Computed values

Formula  Space group  Case  Theory  Remark  Result
ordered TiW0.5Mo0.5Si2  #25  -  r2SCAN  -  mean density of states in a window of roughly ±0.4 eV centred on E_F 0.406 states/eV per atom
Cu4 Na1 O1 S3  #156  -  PBE  -  mean density of states in a window of roughly ±0.4 eV centred on E_F 0.291 states/eV per atom
Hf3 O6 Sr1  #160  -  PBEsol  -  mean density of states in a window of roughly ±0.4 eV centred on E_F 0.379 states/eV per atom
Co3 Fe1 Mn2 Ni6  #25  -  PBE  -  mean density of states in a window of roughly ±0.4 eV centred on E_F 1.075 states/eV per atom; spin polarization around the Fermi energy -17.63 %; largest atomic spin magnetic moment 3.059 μ_B
Cd1 La1 Li1 P2  #47  Ga substituting for Cd, x_Ga = 25%  LDA  -  mean density of states in a window of roughly ±0.4 eV centred on E_F 0.306 states/eV per atom
B2 TiOs  -  -  PBEsol  -  mean density of states in a window of roughly ±0.4 eV centred on E_F 0.209 states/eV per atom
Mo1 P3 Ta1 W1  #38  -  PBE  -  mean density of states in a window of roughly ±0.4 eV centred on E_F 0.406 states/eV per atom
Ca1 Li2 Rb1 Se4  #8  neutral interstitial Rb, 32 atoms/cell  PBE  -  mean density of states in a window of roughly ±0.4 eV centred on E_F 0.105 states/eV per atom
Hf2Nb2C2PN  I4/mmm  -  PBE  -  mean density of states in a window of roughly ±0.4 eV centred on E_F 0.408 states/eV per atom
Ba5 Sn3  #69  As substituting for Sn (8-fold site), site fraction 1/12  PBEsol  -  mean density of states in a window of roughly ±0.4 eV centred on E_F 0.624 states/eV per atom
aurostibite (AuSb2)  -  Pb substituting for Sb, site fraction 1/16  PBEsol  -  mean density of states in a window of roughly ±0.4 eV centred on E_F 0.442 states/eV per atom
I3 P3 Sc8  #2  Te substituting for I (site 1 of 2), site fraction 1/6  r2SCAN  -  mean density of states in a window of roughly ±0.4 eV centred on E_F 0.686 states/eV per atom
ordered HfS0.5Se0.5Te  #8  neutral vacancy on the S sublattice (site 1 of 2), 24 atoms/cell  PBE+D3(BJ)  -  mean density of states in a window of roughly ±0.4 eV centred on E_F 0.387 states/eV per atom
Ag1 P4 Ti1 Zn3  #215  -  LDA  doubtful  mean density of states in a window of roughly ±0.4 eV centred on E_F 0.376 states/eV per atom
Ag3 Cu1 Mg2  #166  -  WC  -  mean density of states in a window of roughly ±0.4 eV centred on E_F 0.385 states/eV per atom
MnCuAl4  I422  neutral Cu vacancy, 24-atom cell  PBE  -  mean density of states in a window of roughly ±0.4 eV centred on E_F 0.442 states/eV per atom; spin polarization around the Fermi energy 37.54 %; net μ_spin per cell 3.852 μ_B; largest atomic spin magnetic moment 1.155 μ_B
PtNiSi2  Pmn21  In substituting for Si (site 2 of 2), 6.25% In  PBE  -  mean density of states in a window of roughly ±0.4 eV centred on E_F 0.300 states/eV per atom
SnGeSi  P3m1  neutral Sn vacancy (next to 4 Ge), 24-atom cell  SCAN  -  mean density of states in a window of roughly ±0.4 eV centred on E_F 0.280 states/eV per atom
Ga3 Mg1  #194  Al substituting for Mg, site fraction 1/6  PBEsol  doubtful  mean density of states in a window of roughly ±0.4 eV centred on E_F 0.421 states/eV per atom
Bi1 O3 Ru1  #161  Sn substituting for Bi, site fraction 1/6  LDA  doubtful  mean density of states in a window of roughly ±0.4 eV centred on E_F 0.548 states/eV per atom
Al2 As3 Sc1  #187  neutral vacancy on the Sc sublattice, 24 atoms/cell  PBEsol  -  mean density of states in a window of roughly ±0.4 eV centred on E_F 0.364 states/eV per atom
Zr2CS MAX phase  P63/mmc  -  revPBE  -  mean density of states in a window of roughly ±0.4 eV centred on E_F 0.212 states/eV per atom
ordered Ta2.5Nb1.5CN  #6  -  PBEsol  -  mean density of states in a window of roughly ±0.4 eV centred on E_F 0.375 states/eV per atom; mixing energy relative to Nb4CN and Ta4CN in the P21/m structure -6.121 meV atom⁻¹
Al1 Si1 Sr1  #187  In substituting for Al, site fraction 1/8  LAK  -  mean density of states in a window of roughly ±0.4 eV centred on E_F 0.348 states/eV per atom